| crystal | symmetry | case | theory | remark | result |
|---|---|---|---|---|---|
| B1 calcium oxide | - | gold incorporated on the calcium sublattice, 1 of 16 replaced | DFT-LDA | doubtful: it includes the strain energy of another functional's geometry | substitution energy E_sub 7.30 eV |
| Ag₂H₂OFI | P2₁ | sulfur incorporated on the fluorine sublattice, 1 of 4 replaced | evGW0@r2SCAN | doubtful | calculated maximum bandgap in the neighbourhood of the Fermi energy 1.450 eV |
| TaRuSi | Pnma | - | DFT (PBEsol) | - | density of states within about 0.4 eV of the Fermi energy 0.602 states/eV per atom |
| Nb₂Co₂GaSb | I4̄2d | - | HSE06 hybrid DFT | - | formation enthalpy -0.32 eV per atom |
| Mg₃Ir₂Ag | P4/mmm | - | r2SCAN meta-GGA | - | mean atomic volume 15.7 A^3/atom |
| PdGeS₂Te | C2/m | - | rev-vdW-DF2 | - | calculated band gap Eg 0.70 eV |
| Mn₆Fe₆Co₂Ni | Cm | - | HSE06 hybrid DFT | doubtful: it includes the strain energy of another functional's geometry | Mn₂Fe₂Ni–Mn₂Fe₂Co mixing energy (R3m endmembers as reference) 5.372 meV atom⁻¹ |
| Ti₂Pt₃S₅Se₅ | P3m1 | neutral sulfur vacancy (site 2 of 5), cell size N_atoms = 45 | r2SCAN+D3(BJ) | - | mean outward relaxation of the nearest neighbours around the defect -0.009 Å; largest host-atom relaxation distance 0.101 Å |
| Ca₄Cu | P1̄ | - | DFT (PBEsol) | - | density of states within about 0.4 eV of the Fermi energy 0.997 states/eV per atom |
| AgInSeO₅ | C2/c | neutral selenium vacancy, supercell size: 32 atoms, reference: pure elements | DFT (PBEsol) | doubtful: two programs disagree under PBEsol | energy of formation 6.31 eV |
| W₄Mo₃ | R3m | - | PET-OMat-S (machine-learned potential) | - | lowest q = 0 optical phonon frequency ν_opt (minus sign if imaginary) 134.1 1/cm |
| K₂PdTe₂ | Immm | (100)-oriented surface, 12.0 Å slab | HISS | - | work function Φ 3.50 eV |
| Ta₂CN | P6̄m2 | (112̄0)-oriented surface, 6.0 Å slab | r2SCAN meta-GGA | - | mean distance to the closest neighbouring atom 2.105 Å; film thickness measured between the outermost atomic centers 4.226 Å; shortest interatomic distance d_min 2.024 Å |
| Ba₂Au₂Sn | Immm | (100)-oriented surface, 7.1 Å slab | r2SCAN meta-GGA | - | mean distance to the closest neighbouring atom 3.010 Å; film thickness measured between the outermost atomic centers 4.928 Å; shortest interatomic distance d_min 2.743 Å |
| Hf₂Zr₃NbN₆ | P4mm | carbon incorporated on the nitrogen sublattice (next to 1 Hf and 5 Zr), doped with 16.7% carbon | vdW-DF3-opt2 | - | density of states within about 0.4 eV of the Fermi energy 0.292 states/eV per atom |
| Zr₂Ga | P6₃/mmc | neutral gallium vacancy, cell size N_atoms = 36 | HSE06 hybrid DFT | - | density of states within about 0.4 eV of the Fermi energy 0.761 states/eV per atom |
| Y₅RuIr₄ | P4/mmm | (110)-oriented surface, 9.6 Å slab | HSE12s | - | work function Φ 3.64 eV |
| Nb₄GeC₂Sb | P6̄m2 | (112̄0)-oriented surface, 6.5 Å slab | vdW-DF2 | doubtful: it includes the strain energy of another functional's geometry | surface energy σ 1.55 J m-2 |
| Ba₂GaAsP | Pmmn | neutral gallium-on-arsenic antisite, supercell size: 30 atoms, reference: pure elements | HSE06 hybrid DFT | doubtful: it includes the strain energy of another functional's geometry | energy of formation 2.36 eV |
| Ba₈Mg | I4/mmm | (101)-oriented surface, 9.0 Å slab | BEEF-vdW | doubtful: it includes the strain energy of another functional's geometry | surface energy σ 0.37 J m-2 |
| CaCuIn | P31m | neutral copper vacancy (next to 3 Ca and 6 In), supercell size: 27 atoms, reference: pure elements | r2SCAN-L | doubtful: it includes the strain energy of another functional's geometry | energy of formation 0.34 eV |
| Ni2B2ClF9 | P1 | far pair | r2SCAN meta-GGA | not the ground state | shortest Cl–Cl distance 4.704 Å |
| SrAu₃Sn₂ | C2/m | (100)-oriented surface, 8.3 Å slab | DFT-LDA | doubtful | density of states within about 0.2 eV of the Fermi energy 0.262 states/eV per atom |
| Hf3Ni2Si4 | C2/m | (110) surface, 10.7 Å film | SevenNet-l3i5 (machine-learned potential) | - | surface energy σ 1.68 J m-2 |
| Zr₃S | Cmcm | - | HSE06 hybrid DFT | - | density of states within about 0.4 eV of the Fermi energy 0.458 states/eV per atom |
| KNaOsCl6 | P312 | - | CAM-B3LYP | doubtful | calculated maximum bandgap in the neighbourhood of the Fermi energy 4.695 eV; calculated energy of the lowest unoccupied state relative to the highest occupied state 4.695 eV |
| FePd2Au | P4/mmm | Mn substituting for Fe, 1 in 8 | DFT (PBEsol) | - | lattice parameter a 2.773 Å; lattice parameter c 7.577 Å; average of the 12 shortest interatomic distances from the doping site 2.683 Å; per-atom volume change ΔV/V0 0.361 % |
| Au3Sb2 | P-3m1 | - | DFT (PBEsol) | - | density of states within about 0.2 eV of the Fermi energy 0.408 states/eV per atom |
| Ag₆Al | I4/mmm | - | DFT (PBEsol) | - | mean atomic volume 16.4 A^3/atom |
| ordered Cd₀.₂₅Zn₀.₇₅S₀.₇₅Se₀.₂₅ | P3m1 | neutral cadmium vacancy, supercell size: 32 atoms, reference: pure elements | TM | doubtful: it includes the strain energy of another functional's geometry | energy of formation 3.32 eV |
| Cs₃CuF₆ | P1̄ | chlorine incorporated on the fluorine sublattice (site 3 of 3), 1 of 18 replaced | DFT (PBEsol) | - | lattice parameter a 6.635 Å; lattice constant b 6.878 Å; lattice parameter c 6.497 Å; mean shortest interatomic distance from the doping site 2.303 Å; per-atom volume change ΔV/V0 3.828 % |
| ScGa3Al3N7 | Cm | S substituting for N (site 3 of 7), 1 in 21 | r2SCAN meta-GGA | - | substitution energy E_sub 2.42 eV |